| Compound | Space group | System | Theory | Remark | Result |
|---|---|---|---|---|---|
| W3MoSe4Te4 | Pm | +3% biaxial strain in the (001) plane, other dimensions held | r²SCAN+rVV10 | - | density of states within about 0.4 eV of the Fermi level 0.276 states/eV per atom |
| Ag2InSeS2 | Cc, No. 9 | under biaxial strain of +1% in the (001) plane | SOGGA | doubtful: the average over energy may be far from the value at the Fermi level itself, and can even change the other way | density of states within about 0.4 eV of the Fermi level 0.483 states/eV per atom |
| CuInW2Se8 | C2/c | - | PBEsol | - | density of states within about 0.4 eV of the Fermi level 0.443 states/eV per atom |
| SrIrRhO6 | P-31m, No. 162 | - | optB88-vdW | - | density of states within about 0.4 eV of the Fermi level 0.742 states/eV per atom; spin polarisation near the Fermi level 3.28 %; largest spin moment on one atom 0.448 μB |
| C10H4Bi2S2 | P2_1/c, No. 14 | - | SG4 | - | density of states within about 0.4 eV of the Fermi level 0.095 states/eV per atom |
| Mo2Ni3Au3 | Pmmn, No. 59 | same cell size and shape as Mo2Pd3Au3 | PBEsol | - | density of states within about 0.4 eV of the Fermi level 1.168 states/eV per atom; spin polarisation near the Fermi level 5.64 %; largest spin moment on one atom 0.734 μB |
| Ti3NbMn4 | Fmmm | - | r²SCAN+rVV10 | - | density of states within about 0.4 eV of the Fermi level 1.056 states/eV per atom |
| Sr2YO3 | P-3m1, No. 164 | ordering with P3m1 symmetry, 33% of pairs unlike | r2SCAN | - | density of states within about 0.4 eV of the Fermi level 0.225 states/eV per atom; energy relative to the P-3m1 order with 33% unlike pairs 0.000 meV/atom |